First-principles data

crystal  symmetry  system  method  result
CeTi  R-3m  -  PET-OMat-S (machine-learned potential)  V/N 22 Å3/atom
Cd₃SSe₂  R3  +3% biaxial strain in the (0001) plane, other dimensions held  HSE06@PBE  theoretical lowest direct bandgap 1.391 eV
SiGe  Ama2  +2% uniaxial strain along [010], other dimensions held  HSE06@PBE  theoretical lowest direct bandgap 1.002 eV
HPPb₂  P3m1  -  PBEsol  crystal density 8.179 g/cc; mean nearest-neighbour (NN) spacing 2.534 Å; cell length a 3.932 Å; lattice parameter c 6.767 Å; Pb-site bond distance averaged over the first neighbor shell 2.637 Å